Simulation summary

Formula  Symmetry  Case  Method  Remark  Result  expt.
Ba₂CPNIBr  Cm  superlattice with 1/1 periodicity  r2SCAN  -  E_form -1.4 eV atom⁻¹  -
CrFeIr₂  Pmm2  -  r2SCAN  -  E_form 0.0 eV atom⁻¹  -
BaSrZn₂Si₂  P4mm  -  AM05  -  D(E) averaged from about 0.4 eV below to about 0.4 eV above EF 0.180 states/eV per atom  -
CrMoB  P4/mbm  superlattice with 1/1 periodicity  WC  -  D(E) averaged from about 0.4 eV below to about 0.4 eV above EF 0.763 states/eV per atom  -
BaCaMg₄Sb₄  Cmmm  superlattice with 1/1 periodicity  LDA  -  lowest photon energy hν with α ≥ 10 μm⁻¹ 1.401 eV; reflectance (589 nm) 48.35 %; refractive index at 589 nm 4.652; absorption index k at 589 nm 2.021; refractive index at 193 nm 0.675; absorption index k at 193 nm 2.109  -
CeAuSbBi  Pmm2  -  PBEsol  -  D(E) averaged from about 0.4 eV below to about 0.4 eV above EF 2.014 states/eV per atom; electron spin polarization in an energy window around EF 49.17 %; highest spin moment of any atom 0.546 μB  -
HfSSe  -  ultrathin sheet, parallel-stacked bilayer, Se on top of Hf  r2SCAN+D3(BJ)  doubtful  electron affinity 5.0 eV  -
VMnCr  Cmmm  1 + 1 superlattice  PET-OMat-S (machine-learned potential)  -  V/N 12 Å3/atom  -
anatase (titanium(IV) oxide)  -  -  PBEsol  -  GH 57.51 GPa; aggregate Young's modulus Y (VRH) 156.7 GPa; elastic tensor component C11 358.0 GPa; elastic tensor component C12 153.8 GPa; elastic tensor component C13 148.8 GPa; elastic tensor component C33 192.1 GPa  TiO2 (phase not stated): Young's modulus 283 GPa (298 K, isotropic average from single-crystal elastic constants); TiO2 (rutile, P42/mnm): shear modulus 112.4 GPa (298 K, isotropic average)
ZnGePSb  Cc  -  r2SCAN  -  V/N 24 Å3/atom  -
SnSi₄C  Cm  -  r2SCAN  -  E_form 0.3 eV atom⁻¹  -
Cu₂C₂N₂SeS  P3m1  superlattice with 1/1 periodicity  MACE-MPA-0 (machine-learned potential)  -  GH 11.78 GPa; aggregate Young's modulus Y (VRH) 32.56 GPa; highest zone-center phonon frequency of the computed cell 2205 1/cm; νH 0.382; longitudinal wave velocity of the polycrystalline aggregate 4.401 km s⁻¹; polycrystalline transverse sound velocity 1.924 km s⁻¹  -
Mo3WS4Se4  Pm  -  HSE06+D3  -  V/N 19 Å3/atom  -
B1 lead monosulfide  -  -  LDA  -  longitudinal wave velocity of the polycrystalline aggregate 3.750 km s⁻¹; polycrystalline transverse sound velocity 2.103 km s⁻¹; Debye temperature derived from elastic moduli 238.8 K  longitudinal speed of sound 3460 m/s (NaCl type), transverse speed of sound 1900 m/s (300 K, ultrasonic pulse-echo), Debye temperature 229 K (rock salt, 300 K)
TiMoS₂TeSe  P3m1  superlattice with 1/1 periodicity  HSE06  doubtful: it includes the strain energy of another functional's geometry  E_form -0.9 eV atom⁻¹  -
Ag₄SbBi  F-43m  -  PBEsol  -  theoretical band-gap energy 0.0 eV  -
Hf₃Zr₃GeBi₂  P-6  superlattice with 1/1 periodicity  GAM  doubtful: it relaxed to a cell whose proportions differ from the given one's by over 8%  E_form -0.2 eV atom⁻¹  -
Cs₂CAs₂  C2/m  -  PBEsol  -  V/N 38 Å3/atom  -
MoFe3  Cmcm  -  EAM (force field)  -  V/N 13 Å3/atom  -
Mg₂Cd₂CoCu₃  P4mm  superlattice with 1/1 periodicity  r2SCAN  -  E_form 0.1 eV atom⁻¹  -
RbBaP  F-43m  -  PBEsol  -  bulk modulus 25 GPa  -
Hf2V4AsP  C2/m  2 + 2 superlattice  PET-MAD-S 1.6 (machine-learned potential)  -  bulk modulus 160 GPa  -
MoAsP  Pca2₁  superlattice with 2/2 periodicity  PET-OMAD-S (machine-learned potential)  -  E_form -0.4 eV atom⁻¹  -
V3Ru  Cmcm  -  r2SCAN  -  E_form -0.3 eV atom⁻¹  -
SiGeS₄  I-4  superlattice with 1/1 periodicity  r2SCAN  -  E_form -0.6 eV atom⁻¹  -
HfVFeNi  P4mm  -  PBEsol  -  D(E) averaged from about 0.4 eV below to about 0.4 eV above EF 1.014 states/eV per atom  -
Ta₄ReWMn₂  Pmm2  -  LDA  -  theoretical band-gap energy 0.0 eV  -
HfPdRuCu  P4/mmm  superlattice with 1/1 periodicity  PET-OMAD-S (machine-learned potential)  -  E_form -0.5 eV atom⁻¹  -
SrCaIr2O6  C2/m  2 + 2 superlattice  PBEsol  -  net magnetic moment μ 0.0 μ_B/atom  -
MgSnO₃ (magnesium metastannate)  Cmcm  -  MS0  -  V/N 11 Å3/atom  -
zircon-type ScVO4  I41/amd  -  HSE06+BSE  -  lowest direct exciton binding energy 0.527 eV; refractive index n at 589 nm with electron-hole interaction 2.304  -
TaCoNiAl  R-3m  superlattice with 2/2 periodicity  PBEsol+SOC  -  net magnetic moment μ 0.1 μ_B/atom  -